Compound & Case & Method & Remark & Result \\
\hline
aqueous cleavage of the Hf-O bond of Hf(OH)3-OAl(OH)2(H2O) (a cluster model of doped or mixed HfO2) by HF & 3 additional explicit water molecules, 1 M etchant, pathway in which the metal first binds the incoming group & r²SCAN-D4/SMD//B3LYP-D4 & this method missed its lab check; includes the metal's uptake of water; the metal may hold too few waters; forms with a further bridge, which can be much lower, were left out & ΔG(separated reactants → reactant complex) at 25 °C -83.7 kJ mol⁻¹; G_rel of the 1st TS (forming Hf–F bond, 25 °C, zero at separated reactants) -45.2 kJ mol⁻¹; free energy at 25 °C of the intermediate with the bond unbroken and a new non-aqua ligand on the metal centre, relative to the isolated reactants -116.1 kJ mol⁻¹; Gibbs energy of the Hf–O cleavage transition state (TS2) at 25 °C measured from the reactants at infinite separation -69.3 kJ mol⁻¹; G(product complex) − G(separated reactants) at 25 °C -115.0 kJ mol⁻¹ \\
Si–O bond cleavage in Si(OH)3-OSi(OH)3 (SiO2 cluster model) by OH⁻ and N(CH3)4⁺ in aqueous solution & associative reaction path, 1 M etchant as a preformed complex, 3 added explicit waters & r²SCAN-D4/SMD//B3LYP-D4 & this method missed its lab check & ΔG(separated reactants → reactant complex) at 25 °C -42.6 kJ mol⁻¹; G_rel of the 1st TS (Si–O formation with 2-fold H transfer, 25 °C, separated reactants as reference) 6.9 kJ mol⁻¹; free energy of the adduct intermediate relative to the isolated reactants at 25 °C -13.0 kJ mol⁻¹; Gibbs energy of the Si–O cleavage transition state (TS2) at 25 °C measured from the reactants at infinite separation 10.9 kJ mol⁻¹; G(product complex) − G(separated reactants) at 25 °C -30.2 kJ mol⁻¹ \\
aqueous-phase reaction of HF with the cyclic silicon nitride cluster Si(OH)2NH(SiH2NH)2 that breaks the Si–N bond of Si(OH)2-NH & 3 extra explicit H2O, [etchant] = 1 M, associative pathway & ωB97M-V/SMD//B3LYP-D4 & this method missed its lab check & ΔG(separated reactants → reactant complex) at 25 °C 27.0 kJ mol⁻¹; G_rel of the 1st TS (forming Si–F bond, 25 °C, zero at separated reactants) 39.3 kJ mol⁻¹; free energy of the adduct intermediate relative to the isolated reactants at 25 °C -9.3 kJ mol⁻¹; Gibbs energy of the Si–N cleavage transition state (TS2) at 25 °C measured from the reactants at infinite separation -7.1 kJ mol⁻¹; G(product complex) − G(separated reactants) at 25 °C -43.5 kJ mol⁻¹ \\
Si-N cleavage reaction in the SiN_x wet etch by aqueous H3PO4 (model cluster Si(NHSiH3)2(OH)-NHSiH3) & 3 extra explicit H2O, [etchant] = 1 M, associative pathway & r²SCAN-D4/SMD//B3LYP-D4 & this method missed its lab check & ΔG(separated reactants → reactant complex) at 25 °C 16.6 kJ mol⁻¹; relative Gibbs energy of intermediate 1 (adduct, 25 °C, separated reactants = 0) 10.9 kJ mol⁻¹; TS2 free energy referenced to the free reactants (H-transfer step, T = 25 °C) 16.4 kJ mol⁻¹; Gibbs free energy of the second intermediate (adduct) relative to the separated reactants at 25 °C 11.9 kJ mol⁻¹; Gibbs free energy of TS3 (Si-N bond cleavage) relative to the separated reactants at 25 °C 20.6 kJ mol⁻¹; G(product complex) − G(separated reactants) at 25 °C -38.9 kJ mol⁻¹ \\